Computed values

InGaZnO4 (amorphous, quench rate = 3 K/ps), O atom (bonded to 1 In and 2 Zn; 2.98 Å from the defect) at interstitial H (charge +1; as a hydroxyl; nearest metals Ga at 2.4 Å, In at 2.6 Å, Zn at 2.7 Å, Zn at 2.7 Å and Ga at 2.9 Å) | r²SCAN (remark: not checked against measurements; a learned potential made the glass; without the cell's charged background, about 0.2 eV higher per unit of positive charge; with the core hole its sign may differ) | initial-state O 1s binding-energy shift (relative to its element's mean in the defect-free film) -0.02 eV | initial-state O 1s binding-energy shift (relative to the same atom without the defect) 0.25 eV
Si, substitutional Y (Y_{Si}), charge 0, spin 1/2, about C1 symmetry, nucleus: Y with 6 Si at 2.70 to 3.31 Å, part of the defect, 2.8 Å from the atom with the most spin | r2SCAN on HSE06 geometries (remark: sensitive to the k-mesh) | net spin on the atom (in its Voronoi cell) 0.049 electrons
amorphous SiO2 with 4.1 OH per nm², band of the O-C stretch of CH3 bonded to O (mixed with the bend of OH bonded to Si; skeletal bend at Si bonded to C and three O; 2 modes per cell) at the reacting site after the step O-H* + Si(nPr)(OMe)3 → O-Si(nPr)(OMe)2* + MeOH, 1.5 nm² cell | GGA-PBEsol (remark: one small patch, and a learned potential made the glass; the product may have lower forms) | mean length of the stretching bonds 1.435 Å
Mn at the Rh(111)/TiN(111) coincidence interface with Ti-terminated TiN, one solute per 1.00 nm² of interface, lattice-matched at 16:13 surface cells with a 13.9° twist, mismatch strain of -0.4% and -0.4% taken up by TiN | r²SCAN (remark: this method missed its lab check; an idealized interface, with no sites tried inside the TiN; the conductor would break within itself first) | Rice-Wang change in the work of separation per solute atom (negative if embrittling) (solute on the TiN fracture surface) 1.28 eV | change in the work of separation per area (solute on the TiN fracture surface) 0.20 J/m²
chlorinated monoclinic HfO2(-111) surface with 2.3 terminal and 6.9 bridging Cl atoms per nm², MoCl5 adsorbed, slab cell with a surface area of 1.31 nm² | r2SCAN+rVV10 (remark: includes the strain of a crowded layer) | change in the cell's dipole moment on adsorption (positive if its positive end points outward) -0.33 e Å | zero-point correction to the adsorption energy 0.02 eV | harmonic entropy of adsorption (250 °C, 1 bar) -177 J/(mol K)
SnF(OH)2⁺ formation via neutral loss of OH from SnF(OH)3⁺ in the gas phase | ωB97M-V//ωB97X-D3(BJ) (remark: not checked against measurements) | dissociation energy at 0 K 1.30 eV
a single Mo adatom at a close-packed step, with Ta in every second site of its edge, of Mo(110) | RPBE (remark: the same calculation in r2SCAN+rVV10 missed its lab check on barriers; the added element's arrangement is assumed) | hopping barrier on the upper terrace 0.681 eV | hopping barrier along the step's foot 0.653 eV | barrier for descending the step by a hop, from its upper edge 1.964 eV | Ehrlich-Schwoebel barrier by a hop (descent saddle less terrace saddle) 1.504 eV | barrier for descending the step by exchange, from its upper edge 0.782 eV | Ehrlich-Schwoebel barrier by exchange (descent saddle less terrace saddle) 0.321 eV
clean Ru(0001), reaction [C2H5S]* + HfCp(NMe2)3 → NMe2* + [C2H5S]Hf(C5H5)(NMe2)2 (HfCp(NMe2)3 = (cyclopentadienyl)tris(dimethylamido)hafnium) at a full inhibitor layer of ethanethiol (bound by EtSH → C2H5S* + ½ H2; 6.3 per nm²), less one molecule per cell,, surface cell area 1.57 nm², p = 10 Pa | transition-state theory on optB88-vdW//r2SCAN+rVV10 (remark: not checked against measurements; from a constrained structure, not a true saddle; with estimated vibrations) | log10 of the rate constant of the reaction from the adsorbed state in s⁻¹ (250 °C) -34.7
hydroxylated alpha-Al2O3 (0001) surface with 15.3 bridging OH groups per square nanometre, reaction O-H* + O-Hf(OH)3* → (O)2Hf(OH)2* + H2O (condensation; following O-H* + HfCl4 → O-HfCl3* + HCl and then O-HfCl3* + H2O → O-HfCl2(OH)* + HCl and then O-HfCl2(OH)* + H2O → O-HfCl(OH)2* + HCl and then O-HfCl(OH)2* + H2O → O-Hf(OH)3* + HCl; the grafted Hf is bonded to one O and two OH of the surface), lateral cell area of 1.37 nm² | ωB97M-V//r2SCAN+rVV10 (remark: not checked against measurements) | activation barrier 0.71 eV | reverse barrier (from the adsorbed products) 0.39 eV | overall barrier (largest rise from any state to a later one, desorption included) 1.72 eV
Ni/Si-terminated NiSi(111) with adsorbed CH3N(CH3)CH2CHCH2 | optB88-vdW//rev-vdW-DF2 (remark: the same calculation in rev-vdW-DF2 missed its lab check) | adsorption energy (negative if bound) -2.40 eV | formation energy (against CH4(g), NH3(g) and H2(g)) 2.90 eV
overlayer of CH3O on Si-terminated C49-TiSi2(021) (a < c < b setting), lateral cell area: 1.36 nm² | optB88-vdW//rev-vdW-DF2 (remark: not checked against measurements; the surface itself rearranges; may be far too high, as forms that rebuild the surface were set aside) | mean formation energy per adsorbate (12.5 per nm², against CH4(g), H2O(g) and H2(g)) 0.38 eV